{"compound": "Fe8Al2Si", "space_group": "C2/m", "method": "r2SCAN meta-GGA", "net spin moment [Bohr magnetons per atom]": 1.79}